Computed values

crystal	case	theory	remark	energy relative to O on the surface [eV]
interstitial oxygen just below the ruthenium (101̄1) surface	4.5 O/nm² adlayer (3 per cell), weakest-bound atom placed in its most stable position at most 2.15 Å beneath the surface, all others adsorbed	BEEF-vdW on rescaled rev-vdW-DF2 geometries	the same calculation in rev-vdW-DF2 missed its lab check on pure metals	2.66